Computed values

Q: What does r²SCAN+D3(BJ) give for LiBaGaP2(001) surface (C2/m) (8.3 Å thick)?
A: The valence band maximum below the vacuum level is 3.14 eV.

Q: What does DFT (PBEsol) give for CdSnCl6(11-20) surface (R-3) (9.4 Å thick)?
A: The valence band maximum below the vacuum level is 7.53 eV.

Task: estimate the HLE17 result for the (100) surface of Ag2TeI4 (I4/m) (8.0 Å film).
Answer: valence band maximum below the vacuum level 7.51 eV

Task: estimate the HSE06 hybrid DFT result for a freestanding sheet of HgPH3 (P21/m) (3-layer).
Answer: valence band maximum below the vacuum level 4.96 eV

Task: estimate the HISS result for Ti2Pt2InBi(110) surface (I-42d) (4.4 Å thick).
Answer: valence band maximum below the vacuum level 4.34 eV

Q: What does DFT (PBEsol) give for NaAcTe2(11-20) surface (R-3m) (7.1 Å thick)?
A: The valence band maximum below the vacuum level is 4.05 eV.

Q: What does DFT-LDA give for RbGeVCl6(11-20) surface (P312) (6.5 Å thick)?
A: The valence band maximum below the vacuum level is 5.12 eV.

Task: estimate the DFT (PBEsol) result for the (001) surface of BaAg2GeS4 (I222) (8.0 Å film).
Answer: valence band maximum below the vacuum level 5.31 eV

Q: What does r2SCAN meta-GGA give for the (010) surface of CaYO2Cl (C2/m) (7.9 Å film)?
A: The valence band maximum below the vacuum level is 5.40 eV.

Q: What does HSE06 hybrid DFT give for Sr6SeTe5(010) surface (C2/m) (6.9 Å thick)?
A: The valence band maximum below the vacuum level is 4.32 eV.

Q: What does PBEsol+D3(BJ) give for Cd5Se2Te3(100) surface (Imm2) (6.7 Å thick)?
A: The valence band maximum below the vacuum level is 5.45 eV.

Q: What does DFT (PBEsol) give for BaMgBiH(100) surface (P4/nmm) (7.1 Å thick)?
A: The valence band maximum below the vacuum level is 3.48 eV.